Calculated properties

[r2SCAN+rVV10] Tl2HfI4Cl2 in C2/m: electron effective mass along [010] = 0.70 m₀, electron effective mass along a direction 6° from [001] = 0.82 m₀, electron mass in a direction 6° away from the perpendicular to the b–c plane = 3.9 m₀
[r2SCAN+U+rVV10] monoclinic C5H11MnNO6 in Cc: effective electron mass at 24° to the ab-plane normal = 7.0 m₀, electron effective mass along [010] = 14 m₀, electron effective mass at 2° from [10−1] = 14 m₀
[r2SCAN meta-GGA] orthorhombic ScCmSe3 in Cmcm: electron effective mass along a = 0.41 m₀, c-axis electron effective mass = 0.84 m₀, electron effective mass along [010] = 0.85 m₀
[r2SCAN+rVV10] triclinic CaH6S4O16 in P-1: me* at 17° from the (010) plane normal = 0.55 m₀, electron effective mass perpendicular to that direction = 0.58 m₀